First-principles data

Compound  System  Theory  Remark  CTL (0/-1) referenced to the VBM of single-layer WS<sub>2</sub> [eV]  E<sub>C</sub> − ε(0/-1) for monolayer WS<sub>2</sub> [eV]  (0/-1) charge transition level above the VBM of amorphous HfO<sub>2</sub> [eV]  Conduction band minimum of amorphous HfO<sub>2</sub> minus the (0/-1) charge transition level [eV]
interstitial oxygen close to the interface of a-HfO<sub>2</sub> on 1L WS<sub>2</sub>  0.1 Å into the monolayer WS2 from interface 1, bonded to 1 S at charge 0, bonded to 1 H + 1 Hf at charge -2  HSE06+D3(BJ)  one site in one model; a metastable level; this method missed its lab check  1.96  0.11  3.22  2.34